Simulation summary

r2SCAN+rVV10 run on La₃Ni₃Bi [#176] finished: incompressibility = 53 GPa